CuCo₂W (I4/mmm, no. 139)
functional: r2SCAN
density ρ: 13.01 g cm⁻³
average distance from each atom to its closest neighbor: 2.512 Å
unit-cell parameter a: 3.709 Å
cell parameter along the c axis: 6.778 Å
average distance from the Co site to its 12 nearest neighbors: 2.549 Å

Sc₄As₃Te (Cmmm, no. 65)
functional: r2SCAN
density ρ: 5.098 g cm⁻³
average distance from each atom to its closest neighbor: 2.734 Å
unit-cell parameter a: 7.911 Å
length of lattice vector b: 11.15 Å
cell parameter along the c axis: 3.932 Å
average distance from the Te site to its 6 nearest neighbors: 2.898 Å

Na₃TeF (Pm-3m, no. 221), ε_biax = -2.4% in the (001) plane
functional: HSE06
density ρ: 3.601 g cm⁻³
average distance from each atom to its closest neighbor: 2.494 Å
shortest Te nearest-neighbour distance: 3.234 Å
largest Te–ligand distance in the first coordination shell: 3.298 Å
lattice strain Δd/d0 of the (001) planes: 1.400 %

CdTe, uniaxial strain ∥ [110]: +0.8%
functional: HSE06
density ρ: 5.623 g cm⁻³
average distance from each atom to its closest neighbor: 2.843 Å
shortest Te nearest-neighbour distance: 2.843 Å
largest Te–ligand distance in the first coordination shell: 2.847 Å
mean ε_trans: -0.261 %
experiment: unstrained CdTe (F-43m): density 5.9 g/cm³ (298 K)

AuLa₂Ba (P4mm, no. 99)
functional: r2SCAN
density ρ: 7.008 g cm⁻³
average distance from each atom to its closest neighbor: 3.384 Å
unit-cell parameter a: 3.901 Å
cell parameter along the c axis: 9.531 Å
average distance from the Au site to its 13 nearest neighbors: 3.564 Å

SrV2PdSe8 (P-3)
functional: r2SCAN
density ρ: 5.106 g cm⁻³
average distance from each atom to its closest neighbor: 2.391 Å
unit-cell parameter a: 6.270 Å
cell parameter along the c axis: 8.863 Å
average distance from the Se site to the atoms in its nearest-neighbour shell: 2.385 Å

SiTe₂ (I-42d, no. 122)
functional: r2SCAN
density ρ: 4.534 g cm⁻³
average distance from each atom to its closest neighbor: 2.529 Å
unit-cell parameter a: 6.474 Å
cell parameter along the c axis: 9.903 Å
Te–neighbour distance averaged over the 2 closest atoms: 2.529 Å
experiment: SiTe2 (CdI2 type, P-3m1): density 4.39 g/cm³ (pycnometry)

MgZnSeS (Cc)
functional: r2SCAN
density ρ: 3.666 g cm⁻³
average distance from each atom to its closest neighbor: 2.403 Å
unit-cell parameter a: 8.033 Å
length of lattice vector b: 8.032 Å
cell parameter along the c axis: 6.895 Å
β angle of the conventional unit cell: 125.2 deg

ZrSSe (P63mc)
functional: HSE06+D3
density ρ: 4.490 g cm⁻³
average distance from each atom to its closest neighbor: 2.598 Å
unit-cell parameter a: 3.717 Å
cell parameter along the c axis: 12.50 Å
smallest separation between any zirconium atom and another atom: 2.554 Å

NiFeF₆ (R-3, no. 148)
functional: r2SCAN
density ρ: 4.108 g cm⁻³
cell parameter along the c axis: 13.24 Å

Al₃Cu₃NbW (P4mm, no. 99)
functional: r2SCAN
density ρ: 8.001 g cm⁻³
average distance from each atom to its closest neighbor: 2.614 Å
unit-cell parameter a: 3.779 Å
cell parameter along the c axis: 7.971 Å
average distance from the W site to its 12 nearest neighbors: 2.725 Å

Zr₂Mg₃Cs₂S₈ (P-1, no. 2)
functional: r2SCAN
density ρ: 3.071 g cm⁻³
average distance from each atom to its closest neighbor: 2.603 Å
unit-cell parameter a: 6.648 Å
length of lattice vector b: 7.968 Å
cell parameter along the c axis: 8.941 Å
average distance from the Mg site to the atoms in its nearest-neighbour shell: 2.495 Å

TaW2 (Cmmm)
functional: r2SCAN
density ρ: 18.44 g cm⁻³
average distance from each atom to its closest neighbor: 2.761 Å
unit-cell parameter a: 4.532 Å
length of lattice vector b: 13.60 Å
cell parameter along the c axis: 3.207 Å
average distance from the W site to its 8 nearest neighbors: 2.772 Å

Al₅ZrTi₂ (I4/mmm, no. 139)
functional: r2SCAN
density ρ: 4.027 g cm⁻³
average distance from each atom to its closest neighbor: 2.763 Å
unit-cell parameter a: 3.999 Å
cell parameter along the c axis: 16.60 Å
average distance from the Zr site to its 12 nearest neighbors: 2.902 Å

Rb2TlPO4 (I-42m)
functional: HSE06
density ρ: 4.883 g cm⁻³
average distance from each atom to its closest neighbor: 2.025 Å
unit-cell parameter a: 6.758 Å
cell parameter along the c axis: 7.004 Å
average distance from the Rb site to its 4 nearest neighbors: 2.775 Å

BGe2P (I-42d)
functional: HSE06
density ρ: 4.642 g cm⁻³
average distance from each atom to its closest neighbor: 2.153 Å
unit-cell parameter a: 5.127 Å
cell parameter along the c axis: 10.18 Å
Ge–neighbour distance averaged over the 2 closest atoms: 2.081 Å